r2SCAN-D4//ωB97X-D3(BJ) run on the gas-phase ion-pair formation e⁻ + TiCl4(NMe3) → TiCl3(NMe3)⁺ + Cl⁻ + e⁻ (remark: not checked against measurements) finished: thermochemical threshold at 0 K = 6.45 eV
CCSD(T)//ωB97X-D3(BJ) run on the gas-phase dissociative electron attachment e⁻ + CF3CF=CH2 → CF3CFCH + H⁻, parent molecule: 2,3,3,3-tetrafluoropropene (remark: not checked against measurements) finished: thermochemical threshold at 0 K = 4.21 eV
r2SCAN-D4//ωB97X-D3(BJ) run on gas-phase EI fragmentation SiFClBr2 + e⁻ → [SiFClBr]⁺ + Br + 2e⁻ (remark: not checked against measurements) finished: thermochemical threshold at 0 K = 12.04 eV
CCSD(T)//ωB97X-D3(BJ) run on gas-phase dissociative electron attachment e⁻ + Si(OH)3(OMe) → Si(OH)2(OMe)⁻ + OH (remark: not checked against measurements) finished: thermochemical threshold at 0 K = 4.53 eV